| compound | symmetry | case | experiment | functional | result |
|---|---|---|---|---|---|
| tetragonal Mo3WN2 | No. 115 | neutral N interstitial (N_i), 24-site supercell | - | PBEsol | DOS within ~0.4 eV of E_F 0.513 states/eV per atom |
| L12 Ni3Mn | - | - | ordered moment = 3.18 μB (for Mn, ordered alloy, average Mn moment) | r²SCAN+rVV10 | DOS within ~0.4 eV of E_F 0.668 states/eV per atom; spin polarisation in the vicinity of the Fermi level -24.09 %; maximum local spin moment 3.617 μB |
| cubic AuIrNb6 | No. 200 | - | - | PBEsol | DOS within ~0.4 eV of E_F 0.908 states/eV per atom; Voigt–Reuss–Hill shear modulus 92.28 GPa; isotropic Young's modulus in the Voigt–Reuss–Hill (VRH) scheme 242.9 GPa; elastic stiffness c11 410.4 GPa; elastic stiffness c12 125.7 GPa; elastic stiffness c44 68.55 GPa |
| tetragonal Al4CuMo | No. 123 | substitutional Co impurity at the Cu site (CoCu), substituted fraction x = 1/4 | - | r2SCAN | DOS within ~0.4 eV of E_F 0.520 states/eV per atom |